Computed values

Fe₂RbAs₂ (No. 139) / r2SCAN / formation energy from the elements -0.40 eV atom⁻¹
NiCaC (No. 131) / r2SCAN / formation energy from the elements -0.04 eV atom⁻¹
Sc₂Ba₃O₆ (No. 139) / optB86b-vdW / formation energy from the elements -3.28 eV atom⁻¹
Ti₂Hf₂N₃ (No. 12) / r2SCAN+rVV10 / formation energy from the elements -1.82 eV atom⁻¹
Ba8NiNb7O28 (Cm) / HSEsol / formation energy from the elements -2.75 eV atom⁻¹
InVO4 (I41/amd) / r2SCAN / formation energy from the elements -2.22 eV atom⁻¹
B3 titanium carbide / r2SCAN / formation energy from the elements -0.31 eV atom⁻¹ [measured: TiC (Fm-3m): formation enthalpy -0.9504 eV/atom (298 K)]
Al₂ErGe₂ (No. 164) / r2SCAN / formation energy from the elements -0.47 eV atom⁻¹
SbB₃O₆ (No. 5) / r2SCAN / formation energy from the elements -2.29 eV atom⁻¹
Bi₃Ba (No. 221) / r2SCAN / formation energy from the elements -0.53 eV atom⁻¹
Y7Cu16RhO32 (C2) / r2SCAN+U / formation energy from the elements -1.77 eV atom⁻¹
CoFeSi₂ (No. 4) / r2SCAN / formation energy from the elements -0.40 eV atom⁻¹
Ni₂Lu₇Te₂ (No. 44) / r2SCAN / formation energy from the elements -0.70 eV atom⁻¹
sodium germanate (No. 36) / HSE06 / formation energy from the elements -1.83 eV atom⁻¹
V2Mn3Ga (Cmmm) / r2SCAN / formation energy from the elements -0.28 eV atom⁻¹
calcium indate (No. 174) / HSE06 / formation energy from the elements -1.99 eV atom⁻¹